Simulation summary

Cs4BeP2 (space group R-3m), (10-10) surface, 8.6 Å film | HSE | surface energy 0.27 J/m2
Sn2 Sr3 Zn2 (space group No. 71), (010) surface plane, 12.0 Å thick film | GGA-PBEsol | work function 3.38 eV
Ag1 In2 Ni1 (space group No. 44), (100) surface plane, 8.8 Å thick film | r²SCAN+rVV10 | calculated band gap 0.00 eV
Sn2Ge3SeTe4 (space group R3m) | HISS | calculated band gap 0.65 eV
β-MoSi2 (space group P6222), Ir substituting for Si, 1 in 18 | GGA-PBEsol | substitution energy 1.59 eV
Br4 Cs2 In1 K1 (space group No. 10), neutral native K interstitial, 32-atom supercell, referenced to the pure elements | r²SCAN (remark: doubtful: it includes the strain energy of another functional's geometry) | defect formation energy 0.63 eV
antifluorite dimagnesium carbide, (111) surface plane, 12.5 Å thick film | HSE | calculated band gap 1.37 eV
Au1 Hf2 Ta1 (space group No. 123) | PET-MAD-S 1.6 (machine-learned potential) (remark: doubtful: it relaxed to a cell whose proportions differ from the given one's by over 8%) | lowest optical phonon at the zone centre (negative if imaginary) 91.49 cm⁻¹
Mg8 Sr1 Zn4 (space group No. 139), neutral N in an interstitial position, supercell size: 52 atoms | vdW-DF2 | density of states within about 0.4 eV of the Fermi level 0.401 states/eV per atom
Mo7 Nb1 (space group No. 166), neutral B in an interstitial position, supercell size: 32 atoms | HSEsol | density of states within about 0.4 eV of the Fermi level 0.434 states/eV per atom
TiCu2Al (space group Fm-3m), Ga substituting for Ti, 1 in 8 | OFR2 (remark: doubtful: it includes the strain energy of another functional's geometry) | substitution energy 1.22 eV
Ge2 Si2 Ti5 W1 (space group No. 65), (010) surface plane, 6.5 Å thick film | r²SCAN | mean distance to the nearest neighbour 2.644 Å | distance between the film's outermost nuclei 4.411 Å | shortest distance between two atoms 2.595 Å